{"compound": "LaPbO₂Cl", "space_group": "No. 11", "system": "Zr_La, site fraction 1/6", "method": "r²SCAN", "energy of substitution [eV]": 2.30}
{"compound": "LaCu₂O₄", "space_group": "No. 88", "method": "r²SCAN", "net magnetization [μB per atom]": 0.14}
{"compound": "Ca₃AuSn₃Ge₂", "space_group": "No. 157", "system": "Na_Ca, site fraction 1/9", "method": "GGA-PBEsol", "energy of substitution [eV]": 1.23}
{"compound": "La₅PSb₄", "space_group": "No. 139", "system": "neutral V_Sb (site 2 of 2), supercell size: 30 atoms", "method": "r²SCAN", "D(E) averaged from about 0.4 eV below to about 0.4 eV above EF [states/eV per atom]": 0.286}